ZrAu5Ag2 in I4/mmm by MS1 → density of states N(E) averaged over approximately E_F ± 0.4 eV 0.359 states/eV per atom
NbV₃N₅ in Cm, monoclinic by DFT-PBEsol → density of states N(E) averaged over approximately E_F ± 0.4 eV 0.508 states/eV per atom, E_mix (ref. Nb₄N₅ and V₄N₅, both I4/m) 27.16 meV per atom
ZrGaAl2 in I4/mmm, neutral Ga-on-Al antisite, 36-atom cell by r²SCAN+SOC → density of states N(E) averaged over approximately E_F ± 0.4 eV 0.303 states/eV per atom
ordered Si₀.₅Sn₀.₅ in Fmmm, orthorhombic, neutral hydrogen at an interstitial site, supercell size: 32 atoms by DFT (LDA) → density of states N(E) averaged over approximately E_F ± 0.4 eV 0.196 states/eV per atom
D022 VAl₃ in I4/mmm, tetragonal, lithium on the aluminum site (site 2 of 2), substituted fraction x = 1/27 by OFR2 (remark: doubtful: the average over energy may be far from the value at the Fermi level itself, and can even change the other way) → density of states N(E) averaged over approximately E_F ± 0.4 eV 0.360 states/eV per atom
Hf2Ti2Se5Te3 in Pm by DFT (r2SCAN) → density of states N(E) averaged over approximately E_F ± 0.4 eV 0.320 states/eV per atom
Pd₅InSe in P4/mmm, tetragonal, bromine on the selenium site, substituted fraction x = 1/4 by hybrid DFT (HSE06) → density of states N(E) averaged over approximately E_F ± 0.4 eV 0.333 states/eV per atom
FeB-type TiB, aluminum on the boron site, substituted fraction x = 1/16 by DFT (LDA) → density of states N(E) averaged over approximately E_F ± 0.4 eV 0.559 states/eV per atom
Pt₃Pd₃Ge₂Si in P3, trigonal, neutral platinum-site vacancy, supercell size: 27 atoms by OFR2 → density of states N(E) averaged over approximately E_F ± 0.4 eV 0.241 states/eV per atom
ordered Zr₀.₂₅Ti₀.₇₅CoNiZn in I222, orthorhombic by DFT-PBEsol → density of states N(E) averaged over approximately E_F ± 0.4 eV 0.622 states/eV per atom
RuPdGaAl in Pmmm, orthorhombic, mercury on the gallium site, substituted fraction x = 1/8 by rev-vdW-DF2 → density of states N(E) averaged over approximately E_F ± 0.4 eV 0.297 states/eV per atom
Y₂Pd₃CuGa₄ in P4̄m2, tetragonal, neutral antisite yttrium on the palladium sublattice (4-fold site), supercell size: 30 atoms by hybrid DFT (HSE06) → density of states N(E) averaged over approximately E_F ± 0.4 eV 0.438 states/eV per atom
Hf₃ZrTaS₆Se₄ in Cm, monoclinic by r²SCAN+D3(BJ) → density of states N(E) averaged over approximately E_F ± 0.4 eV 0.253 states/eV per atom, E_mix (ref. Hf₃Zr₂S₆Se₄ and Hf₃Ta₂S₆Se₄, both Cm) 6.807 meV per atom
CrFeCo₂ in C2/m, monoclinic by DFT (r2SCAN) → density of states N(E) averaged over approximately E_F ± 0.4 eV 1.190 states/eV per atom
Mg₄Pd₅Bi₄ in R3m, rhombohedral, indium on the magnesium site (13-fold site), doped with 25% indium by DFT-PBEsol → density of states N(E) averaged over approximately E_F ± 0.4 eV 0.337 states/eV per atom
Ca₂PdZn₄Si₃ in P4̄m2, tetragonal, cadmium on the calcium site, substituted fraction x = 1/8 by r²SCAN+SOC → density of states N(E) averaged over approximately E_F ± 0.4 eV 0.301 states/eV per atom